Simulation summary

## Al(CH3CH(CH2)CH3) adsorbed on Al-terminated NiAl(100)
rev-vdW-DF2 results
shortest bond between an Al atom of the adsorbate and an Al atom of the surface: 2.68 angstrom
Al-C bond length of the adsorbed species: 2.00 angstrom
max. C-C bond length (adsorbate): 1.54 angstrom

## loss of one H atom from adsorbed Hf(NH3)I to the Hf/N-terminated HfN(100) surface, leaving Hf(NH2)I* and H*
r2SCAN+rVV10//rev-vdW-DF2 results
remark: the same calculation in rev-vdW-DF2 missed its lab check; the barrier may be too low, as DFT didn't follow the whole path
transition-state energy relative to the adsorbed reactant: 0.48 eV

## a-In–Ga–Zn–O with cation ratio In:Ga:Zn = 2:1:1, O atom (bonded to 4 In; 2.75 Å from the defect) at interstitial H (charge +1; as a hydroxyl; nearest metals Zn at 2.6 Å, In at 2.7 Å, In at 3.0 Å, In at 3.0 Å and In at 3.0 Å)
LAK on r2SCAN geometries results
remark: such values missed their lab check; a learned potential made the glass; includes a lasting rearrangement of the glass
¹⁷O quadrupolar coupling constant C_Q: -2.65 MHz

## O2 adsorbate on Ir(100)
r2SCAN+rVV10//rev-vdW-DF2 results
remark: the same calculation in rev-vdW-DF2 missed its lab check
chemisorption or physisorption energy (negative if bound): -1.94 eV
formation energy w.r.t. H2O(g) + H2(g): 3.02 eV